Within r²SCAN+D3(BJ), a Te substitutional on Se (Te$_{Se}$) in Mo$_{3}$VS$_{6}$Se$_{2}$ (Imm2, #44) (1 in 4) is found to have an a-axis lattice constant of 3.217 Å, a b-axis length of 24.89 Å, a c-axis length of 5.571 Å, an average bond length at the dopant site (3 nearest neighbors) of 2.697 Å and a per-atom volume change ΔV/V$_{0}$ of 1.825 %.

A K substitutional on Na (K$_{Na}$) in NaHf$_{2}$N$_{3}$ (P$\bar{3}$m1, #164) (1 in 4) was studied in r2SCAN, where its a-axis lattice constant equals 3.246 Å, its c-axis length equals 8.561 Å, its average bond length at the dopant site (6 nearest neighbors) equals 2.677 Å and its per-atom volume change ΔV/V$_{0}$ equals 3.474 %.

A Zr substitutional on K (Zr$_{K}$) in KNbO$_{3}$ (potassium niobium oxide) (Pm, #6) (1 in 6) was studied in PBEsol, where its a-axis lattice constant equals 4.008 Å, its b-axis length equals 3.985 Å, its c-axis length equals 3.991 Å, its average bond length at the dopant site (12 nearest neighbors) equals 2.642 Å and its per-atom volume change ΔV/V$_{0}$ equals -0.540 %.

Within HSE06, a Pt substitutional on Zn (Pt$_{Zn}$) in ilmenite-type zinc metastannate (R$\bar{3}$, #148) (1 in 8) is found to have an a-axis lattice constant of 5.283 Å, a c-axis length of 14.42 Å, an average bond length at the dopant site (6 nearest neighbors) of 2.275 Å and a per-atom volume change ΔV/V$_{0}$ of 3.245 %.

Within r2SCAN, Cd$_{3}$SeTe$_{2}$ (P$\bar{4}$m2, #115) is found to have an a-axis lattice constant of 4.546 Å and a c-axis length of 19.17 Å.

Within r2SCAN, a N substitutional on O (N$_{O}$) (next to 1 P) in Y$_{2}$VPO$_{8}$ (I$\bar{4}$m2, #119) (1 in 24) is found to have an a-axis lattice constant of 7.045 Å, a c-axis length of 6.164 Å, an average distance from the impurity site to its closest neighbour of 1.635 Å and a per-atom volume change ΔV/V$_{0}$ of 0.581 %.

Within r2SCAN, a Sb substitutional on Ca (Sb$_{Ca}$) in CaMoO$_{3}$ (Pnma, #62) (25% Sb) is found to have an a-axis lattice constant of 5.757 Å, a b-axis length of 7.721 Å, a c-axis length of 5.352 Å, an average bond length at the dopant site (8 nearest neighbors) of 2.573 Å and a per-atom volume change ΔV/V$_{0}$ of 1.377 %.

Within r2SCAN, a Pd substitutional on Ag (Pd$_{Ag}$) (site 1 of 4) in Ba$_{3}$Ag$_{8}$ (Immm, #71) (1 in 24) is found to have an a-axis lattice constant of 4.531 Å, a b-axis length of 4.780 Å, a c-axis length of 28.07 Å, an average bond length at the dopant site (4 nearest neighbors) of 2.747 Å and a per-atom volume change ΔV/V$_{0}$ of -0.443 %.

Ti substituting for Ir in IrGe4 (P3121) (1 in 6) was studied in r2SCAN, where its a-axis lattice constant equals 6.256 Å, its c-axis length equals 7.948 Å, its average bond length at the dopant site (8 nearest neighbors) equals 2.635 Å and its per-atom volume change ΔV/V$_{0}$ equals 2.067 %.

A Si substitutional on As (Si$_{As}$) (site 2 of 4) in InGa$_{2}$Al$_{3}$As$_{6}$ (R3, #146) (1 in 24) was studied in r2SCAN, where its a-axis lattice constant equals 7.016 Å, its c-axis length equals 20.00 Å, its average bond length at the dopant site (4 nearest neighbors) equals 2.446 Å and its per-atom volume change ΔV/V$_{0}$ equals 0.039 %.

Within HSE06, ordered ZnIn$_{1.5}$Al$_{0.5}$O$_{4}$ (R$\bar{3}$m, #166) is found to have an a-axis lattice constant of 6.207 Å and a c-axis length of 14.98 Å.

Within r²SCAN+D3(BJ), a Sb dopant on a Se site (Sb_Se) (site 2 of 3) in ordered ReS0.5Se1.5 (#2) (1 of 18 replaced) is found to have an a-axis lattice constant of 6.587 Å, a b-axis length of 6.567 Å, a c-axis length of 6.765 Å, an average bond length at the dopant site (3 nearest neighbors) of 2.742 Å and a per-atom volume change ΔV/V$_{0}$ of 0.361 %.